* rhombohedral Cd12 S15 Se1 Zn4 (R3m): r2SCANh computed E_g (with SOC) 2.25 eV, crystal density 4.71 g cm⁻³, ΔE vs. competing phases 16 meV/atom
* triclinic Mg16 Nb31 O96 Sb1 (P1): HSE06 computed E_g (with SOC) 4.69 eV
* triclinic Ca8 Na1 O50 Si10 Sm1 Ti10 (P1): r2SCAN+U (remark: 4f levels left out) computed E_g (with SOC) 3.59 eV
* monoclinic Gd3 O36 Ta12 Y1 (Cm): HSE06 computed E_g (with SOC) 4.85 eV
* Li24Mn3SnCl32 (I4/mmm): r2SCAN+U computed E_g (with SOC) 3.85 eV
* monoclinic As2 Cl3 Cs10 I1 S8 (Cm): HSEsol computed E_g (with SOC) 3.42 eV, crystal density 3.38 g cm⁻³, ΔE vs. competing phases 59 meV/atom
* cubic Ba8 Ca8 Mo7 O48 Sr8 Te1 (F-43m): HSE06 computed E_g (with SOC) 3.52 eV
* monoclinic Ba15 Cd1 O48 Ti4 Zr12 (Cm): r2SCANh computed E_g (with SOC) 4.04 eV, crystal density 6.16 g cm⁻³, ΔE vs. competing phases 25 meV/atom
* monoclinic O60 Sn1 Ti23 Zn12 (Cm): HSE06 computed E_g (with SOC) 4.43 eV
* rhombohedral Ge16 Hg1 O48 Zn15 (R3): r2SCANh computed E_g (with SOC) 3.75 eV, crystal density 6.53 g cm⁻³, ΔE vs. competing phases 28 meV/atom
* triclinic Cs8Mg3Sn(SeO4)8·24H2O (P-1): HSE06 computed E_g (with SOC) 4.47 eV
* triclinic Br48 Er7 Na24 Y1 (P-1): HSE06 (remark: 4f levels left out) computed E_g (with SOC) 5.43 eV
* monoclinic Al72 N24 O71 Se1 (Cm): HSE06 computed E_g (with SOC) 4.42 eV
* NaAg15Cd8Si8S32 (P1): r2SCANh computed E_g (with SOC) 2.22 eV, crystal density 4.40 g cm⁻³, ΔE vs. competing phases 3 meV/atom
* trigonal Ba7 O88 Pb1 Ta32 (P312): HSE06 computed E_g (with SOC) 4.15 eV
* Sr16InRh7Ta8O48 (I4/m): r2SCANh computed E_g (with SOC) 2.58 eV, crystal density 7.37 g cm⁻³, ΔE vs. competing phases 4 meV/atom
* Be7CdSi8As4P12 (P1): HSE06 computed E_g (with SOC) 1.52 eV, crystal density 3.14 g cm⁻³, ΔE vs. competing phases 37 meV/atom
* La35YMo6O72 (P1): HSE06 computed E_g (with SOC) 3.69 eV
* triclinic Ag11 Al12 Cu1 S12 Se12 (P1): HSEsol computed E_g (with SOC) 2.56 eV, crystal density 4.56 g cm⁻³, ΔE vs. competing phases 8 meV/atom
* triclinic Hg3 Mg8 Se12 Sr1 (P1): HSEsol computed E_g (with SOC) 2.21 eV, crystal density 4.62 g cm⁻³, ΔE vs. competing phases 66 meV/atom
* monoclinic ordered Cd0.0625Zn0.9375O (Cm): B3LYP computed E_g (with SOC) 2.63 eV, crystal density 5.60 g cm⁻³, ΔE vs. competing phases 6 meV/atom
* triclinic C1 Ge8 N32 Si7 Zn16 (P1): r2SCANh computed E_g (with SOC) 3.98 eV, crystal density 5.61 g cm⁻³, ΔE vs. competing phases 43 meV/atom
* triclinic In16 O40 Sn1 Sr15 (P1): r2SCANh computed E_g (with SOC) 2.13 eV, crystal density 5.79 g cm⁻³, ΔE vs. competing phases 72 meV/atom
* TlBa16Cu31O32 (C2/m): HSE06 computed E_g (with SOC) 2.26 eV, crystal density 5.99 g cm⁻³, ΔE vs. competing phases 14 meV/atom